SiO₂(101) (α-cristobalite, 4.9 single silanols/nm²), reaction Sn-O-H* + TiCl4 → Sn-O-TiCl3* + HCl (next cycle's ligand exchange; following O-H* + SnCl4 → O-SnCl3* + HCl and then O-SnCl3* + H2O → O-SnCl2(OH)* + HCl and then O-SnCl2(OH)* + H2O → O-SnCl(OH)2* + HCl and then O-SnCl(OH)2* + H2O → O-Sn(OH)3* + HCl; the grafted Sn is bonded to one O and one OH of the surface), computational cell spanning 1.63 nm^2 by rev-vdW-DF2//r²SCAN+rVV10 (remark: r2SCAN+rVV10 missed its lab check on barriers; a lower path may exist; the starting surface has a lower form) -> Ea (from the adsorbed state) 0.58 eV, TS energy relative to isolated reactants -0.41 eV, reverse activation barrier Ea,r with respect to the adsorbed products 0.18 eV, overall barrier height including desorption, max(Ej − Ei) over all states i and later states j 0.83 eV
H-covered Ge(111) with one adatom bound to each topmost Ge, etch step (*Ge)GeH3 → *GeH + GeH2(g) (GeH2 leaving), lateral cell size: 1.25 nm² by HSE06-D3(BJ)//r²SCAN+rVV10 with a ωB97M-V cluster correction (remark: r2SCAN+rVV10 missed its lab check on barriers; a lower path may exist; the products lie above the transition state; the saddle covers only part of the step) -> Ea 1.71 eV, maximum energy increase from any state to any later state along the reaction path, counting desorption 2.24 eV
H-passivated Si(111), reaction GeCl2(g) + H* → GeHCl2* (insertion in a surface bond) at a surface Si atom, 1.15 nm² simulation cell by HSE06-D3(BJ)//r²SCAN+rVV10 (remark: not checked against measurements) -> activation barrier from the adsorbed state 1.09 eV, ETS relative to separated reactants 0.50 eV, reverse activation barrier Ea(rev) 1.66 eV, overall energy barrier (largest rise from any state to a later one) 1.09 eV
β-phase Si₃N₄(0001) with surface group densities of 6.0 nm⁻² (NH₂) and 6.0 nm⁻² (NH), reaction N-H* + VCl4 → N-VCl3* + HCl (first ligand exchange), 1.50 nm² simulation cell by HSE06-D3(BJ)//r²SCAN+rVV10 with a ωB97M-V cluster correction (remark: r2SCAN+rVV10 missed its lab check on barriers; a lower path may exist) -> activation barrier from the adsorbed state 1.11 eV, ETS relative to separated reactants -0.02 eV, energetic span δE, max(Ej − Ei) with state j after state i, desorption included 1.11 eV